DFT results

## Ga3AsBi2 (P3m1)
PBEsol results
remark: without LO-TO splitting
top zone-centre optical mode: 233 cm-1

## C1 Ga1 Ta1 Ti1 (P-3m1, no. 164), ε_biax = +3% in the (0001) plane, all other strains zero
r2SCAN results
remark: without LO-TO splitting
top zone-centre optical mode: 637 cm-1